First-principles data

We ran hybrid DFT (HSE06) on RhNiCuSn (F-43m) (fixed RhNiCuGa cell) (remark: doubtful: the cells may be in different spin or electronic states, so their differences needn't come from the stated change) and found that its mean density of states in a window of roughly ±0.2 eV centred on E_F is 0.264 states/eV per atom, its spin polarization ratio near the Fermi energy is 29.69 % and its max. atomic spin moment m_s is 0.306 Bohr magnetons.
When Au3Ag3Sn2 (P-6m2) (on the lattice of Ni3Ag3Sn2) is calculated with AM05, the mean density of states in a window of roughly ±0.2 eV centred on E_F is 0.230 states/eV per atom.
We ran DFT (r2SCAN) on WPtCu (P4/nmm) and found that its mean density of states in a window of roughly ±0.2 eV centred on E_F is 0.455 states/eV per atom, its directionally averaged bare plasma frequency is 5.186 eV, its in-plane Drude plasma frequency is 5.807 eV, its Drude plasma frequency for light polarized along c is 3.640 eV, its orientation-averaged ρλ product is 12.21 10⁻¹⁶ Ω m² and its in-plane ρλ product is 9.641 10⁻¹⁶ Ω m².
We ran TM on B2 VRu (Pm-3m) (-1.5% biaxial strain in the (110) plane) and found that its mean density of states in a window of roughly ±0.2 eV centred on E_F is 1.547 states/eV per atom, its mean Fermi velocity ⟨v_F⟩ is 3.051 10⁵ m/s, its E_strained − E_unstrained is 8.249 meV atom⁻¹ and its avg. in-plane stress (+ = tension) is -6.776 GPa.